Crystal, Symmetry, Functional, Result
Hf1 Mn1 O6 Y2, "P2_1/c, no. 14", r2SCAN+U, dNN(Hf–O) 2.06 Å; dNN(Mn–O) 2.13 Å; dNN(Y–O) 2.22 Å
Pd2CuAu, R-3m, r2SCAN, dNN(Pd–Cu) 2.60 Å; Au–Au nearest-neighbor distance 2.79 Å
Pt3Au2, R-3m, r2SCAN, Pt–Pt nearest-neighbor distance 2.80 Å; Au–Au nearest-neighbor distance 2.81 Å
C1 F1 Sc3 Se1, "P2_1/m, no. 11", r2SCAN, dNN(Sc–F) 2.13 Å; dNN(Sc–C) 2.23 Å; dNN(Sc–Se) 2.75 Å